Calculated properties

near-interfacial O_i defect in an a-SiO2/a-InGaZnO4 stack, 2.9 Å into the amorphous InGaZnO4 from interface 2, bonded to 2 O + 1 Zn at charge +2, bonded to 1 In + 1 Si + 2 Zn at charge -2 by TASK (remark: one site in one model; the glass itself may hold the carrier; includes a wider rearrangement of the stack; not converged with the cell's size; an unsure charge correction; its depth differs with its charge; the same calculation in HSE06 missed its lab check) → 0/-2 trap level above the valence band edge of amorphous InGaZnO4 0.82 eV
W_Ga with added H near the a-Al2O3/a-InGaZnO4 interface, 0.5 Å into the amorphous InGaZnO4 from interface 1 by HISS (remark: one site in one model; one charge is only metastable; the glass itself may hold the carrier; the passivant doesn't stay bonded at the defect; includes a wider rearrangement of the stack; the same calculation in HSE06 missed its lab check) → +4/+3 trap level above the valence band edge of amorphous InGaZnO4 4.15 eV, +4/+2 trap level above the valence band edge of amorphous InGaZnO4 3.62 eV